First-principles data

ωB97M-V/SMD//B3LYP-D4 with 12 explicit outer waters plus a DLPNO-CCSD(T) correction found without them gives the aqueous-phase ligand exchange [Co(C<sub>2</sub>H<sub>3</sub>O<sub>2</sub>)(H<sub>2</sub>O)<sub>5</sub>]²⁺ + C<sub>2</sub>H<sub>3</sub>O<sub>2</sub>⁻ → [Co(C<sub>2</sub>H<sub>3</sub>O<sub>2</sub>)<sub>2</sub>(H<sub>2</sub>O)<sub>4</sub>]⁺ + H<sub>2</sub>O (ligand, in any protonation state: acetate) (remark: the same calculation in ωB97M-V/SMD missed its lab check; the method's mean absolute error on like measurements is 2.3 log units) a log10 of the stability constant at 25 °C of 4.2.

ωB97M-V/SMD//B3LYP-D4 with no outer waters gives the aqueous equilibrium [Co(H3SiO4)(H2O)5]²⁺ + H3SiO4⁻ ⇌ [Co(H3SiO4)2(H2O)4]⁺ + H2O (ligand, in any protonation state: silicate) (remark: this method missed its lab check; the method's mean absolute error on like measurements is 9.3 log units) a log10 of the stability constant at 25 °C of 17.1 and a standard free energy of reaction (ΔG°_r, 25 °C) of -97.9 kJ mol⁻¹.